Computed values

| Crystal | Symmetry | Theory | Spectral reflectance R(λ) at 450 nm [%] | Spectral reflectance R(λ) at 550 nm [%] | Spectral reflectance R(λ) at 633 nm [%] | Spectral reflectance R(λ) at 650 nm [%] |
|---|---|---|---|---|---|---|
| Ga$_{3}$Pt$_{3}$Mg | R$\bar{3}$ | r²SCAN | 56 | 56 | 57 | 56 |
| Mn$_{4}$SrF$_{12}$ | Im$\bar{3}$m | r2SCAN+U | 0.0 | 5 | 55 | 57 |
| Sc$_{8}$P$_{3}$Se$_{4}$ | C2/m | r²SCAN | 30 | 30 | 27 | 29 |
| Ga$_{2}$NiHf | I4mm | r²SCAN | 52 | 52 | 52 | 53 |
| HfPtAu | I4mm | r²SCAN | 45 | 38 | 34 | 35 |
| Nb$_{2}$ZrAs | Cmcm | r²SCAN | 50 | 53 | 52 | 52 |
| Sn$_{4}$CuPd$_{3}$Sr$_{2}$ | P$\bar{4}$m2 | r²SCAN | 43 | 62 | 69 | 70 |
| ZnBiF$_{6}$ | R$\bar{3}$ | r²SCAN | 3 | 28 | 15 | 13 |
| Al$_{7}$Ag$_{5}$Y | Imm2 | r²SCAN | 65 | 62 | 63 | 62 |
| AgPdZr$_{4}$ | P4/mmm | r²SCAN | 61 | 59 | 62 | 62 |
| Al$_{3}$Au$_{2}$Sr$_{3}$ | Cmcm | r²SCAN | 46 | 47 | 55 | 55 |
| Au$_{2}$RhSc | P4/mmm | r²SCAN | 63 | 61 | 63 | 64 |
| Sc6Ni5Pd | Cmmm | r²SCAN | 36 | 33 | 41 | 44 |
| ZrCuGa | P63/mmc | r²SCAN | 39 | 42 | 48 | 49 |
| Sn$_{2}$PtNi$_{5}$ | I4/mmm | r²SCAN | 52 | 65 | 68 | 68 |
| Zn$_{2}$PdTa | P4/mmm | r²SCAN | 40 | 51 | 57 | 60 |
| Zn$_{2}$MgY$_{2}$ | Cmmm | r²SCAN | 51 | 54 | 59 | 60 |
| Eu$_{3}$LiO$_{4}$ | Pnma | r²SCAN | 13 | 11 | 15 | 15 |
| CaLaMgAg | F-43m | r²SCAN | 45 | 54 | 50 | 52 |
| In$_{3}$PtMg$_{6}$ | Pnnm | r²SCAN | 76 | 76 | 79 | 80 |
| Ga$_{2}$Fe$_{2}$LaB | P4/mmm | r²SCAN | 44 | 48 | 49 | 50 |
| Zr4C2BiS | P-6m2 | r²SCAN | 45 | 54 | 56 | 56 |
| Ir$_{5}$FeSc$_{2}$B$_{2}$ | P4/mbm | r²SCAN | 52 | 54 | 53 | 53 |
| AlNiCe | P$\bar{6}$2m | r²SCAN | 57 | 51 | 53 | 54 |